Calculated properties

In5Ni2Zr (space group I4/mmm, tetragonal) | rMS-RPBEl | DOS within ~0.2 eV of EF 0.364 states/eV per atom
N3VZr2 (space group Immm, orthorhombic), +1% [100] uniaxial strain | DFT-r2SCAN | DOS within ~0.2 eV of EF 0.349 states/eV per atom | spin polarisation near the Fermi level 31.43 % | maximum spin magnetic moment on a single atom 1.984 μ_B
ordered Mo0.5W0.5C (space group P-6m2, hexagonal) | DFT (LDA) | DOS within ~0.2 eV of EF 0.187 states/eV per atom | average Fermi velocity 5.347 10⁵ m/s
AuHfSi2 (space group P4/nmm, tetragonal) | HISS (remark: doubtful: the k-mesh, or the interpolation on it, may be too coarse) | DOS within ~0.2 eV of EF 0.355 states/eV per atom
MoCr4Al (space group F-43m), +1.5% uniaxial strain along [110] | DFT-r2SCAN | DOS within ~0.2 eV of EF 0.552 states/eV per atom | ΔE vs. the undeformed cell 2.518 meV per atom | uniaxial stress σ (positive in tension) 4.131 GPa
Ag3AuZn (space group C2/c, monoclinic) | optPBE-vdW | DOS within ~0.2 eV of EF 0.294 states/eV per atom
TiNi (space group R-3m) | DFT-r2SCAN | DOS within ~0.2 eV of EF 0.983 states/eV per atom | average Fermi velocity 2.074 10⁵ m/s | ΔE (vs. P4/nmm phase) 209.8 meV per atom
SnCu2SbBi2 (space group Cm) | rev-vdW-DF2 | DOS within ~0.2 eV of EF 0.332 states/eV per atom
CoFe4NiPd2 (space group I4/mmm, tetragonal), (001) in-plane biaxial strain of +2.4%, no out-of-plane cell relaxation | DFT-r2SCAN | DOS within ~0.2 eV of EF 0.863 states/eV per atom | spin polarisation near the Fermi level -71.42 % | maximum spin magnetic moment on a single atom 3.218 μ_B | orbital moment of the most magnetic element 0.063 μ_B | ΔE vs. the undeformed cell 14.69 meV per atom | avg. in-plane stress (+ = tension) 7.404 GPa
Ag2Ba3Bi4 (space group C2/m, monoclinic) | WC | DOS within ~0.2 eV of EF 0.308 states/eV per atom
MoTiV4 (space group F-43m, cubic) | DFT-r2SCAN (remark: doubtful: the average over energy may be far from the value at the Fermi level itself, and can even change the other way) | DOS within ~0.2 eV of EF 1.661 states/eV per atom
Fe4SiTi3 (space group Im-3m, cubic), at p = 5 GPa | rSCAN | DOS within ~0.2 eV of EF 0.111 states/eV per atom
MgN5Zr4 (space group Immm, orthorhombic) | r2SCAN+SOC | DOS within ~0.2 eV of EF 0.241 states/eV per atom
Cu3Au-type InNi3, strained +1.8% in shear between [110] and [001] | DFT-HSE06 | DOS within ~0.2 eV of EF 0.321 states/eV per atom | spin polarisation near the Fermi level -3.86 % | maximum spin magnetic moment on a single atom 0.574 μ_B | ΔE vs. the undeformed cell 1.341 meV per atom | shear stress σs 1.817 GPa
CdRhH6 (space group R-3) | DFT-r2SCAN | DOS within ~0.2 eV of EF 0.117 states/eV per atom
RuSe4 (space group C2/m, monoclinic) | DFT-r2SCAN | DOS within ~0.2 eV of EF 0.272 states/eV per atom
AgCu7 (space group Fm-3m, cubic) | WC | DOS within ~0.2 eV of EF 0.304 states/eV per atom | modulus of rigidity (Hill average) 55.15 GPa | VRH-averaged elastic modulus E 148.2 GPa | C11 190.6 GPa | C12 141.5 GPa | C44 93.97 GPa
AuNiSn (space group P-62m), +1.6% biaxial strain in the (11-20) plane | DFT-PBEsol | DOS within ~0.2 eV of EF 0.542 states/eV per atom | avg. in-plane stress (+ = tension) 0.916 GPa
HfNbSe2Te2 (space group C2/m), +0.5% biaxial strain in the (100) plane | SOGGA11 | DOS within ~0.2 eV of EF 0.494 states/eV per atom
ordered In0.5Ga0.5As0.5Sb0.5 (space group P4/mmm, tetragonal), at p = 1.5 GPa | DFT-HSE06 | DOS within ~0.2 eV of EF 0.438 states/eV per atom | average Fermi velocity 9.752 10⁵ m/s
NiPdSi2 (space group P4mm, tetragonal) | DFT-HSE06 | DOS within ~0.2 eV of EF 0.208 states/eV per atom | average Fermi velocity 8.642 10⁵ m/s
CsF6Tc (space group R-3m, rhombohedral) | DFT-r2SCAN | DOS within ~0.2 eV of EF 1.936 states/eV per atom
Fe7Ru (space group Fm-3m, cubic) | DFT-HSE06 | DOS within ~0.2 eV of EF 0.544 states/eV per atom | spin polarisation near the Fermi level -70.95 % | maximum spin magnetic moment on a single atom 3.285 μ_B
Ge2HfSi (space group Amm2, orthorhombic) | DFT-PBEsol | DOS within ~0.2 eV of EF 0.460 states/eV per atom